Computed values

[HSE06] AgVF6 in C2/m (remark: doubtful): hole mass (harmonic mean over directions) = 1.610 m_e
[rVV10] rhombohedral AsCaClZn in R-3m, nanosheet, 1 layer: hole mass (harmonic mean over directions) = 0.204 m_e
[r2SCAN+rVV10] triclinic AsS2Tl in P-1, nanosheet, 1 layer (remark: doubtful): hole mass (harmonic mean over directions) = 3.515 m_e
[PBEsol] rhombohedral Hf4LaO14Y3 in R-3m (remark: doubtful): hole mass (harmonic mean over directions) = 0.828 m_e